DFT results

At the HISS+SOC level, a (11-20)-oriented surface of BiK2Rb (space group #187) (6.2 Å thick) shows an ionization energy of 2.04 eV. At the r²SCAN level, a (110)-oriented surface of AsMoP (space group #12) (11.8 Å thick) shows a surface energy of 1.29 J/m².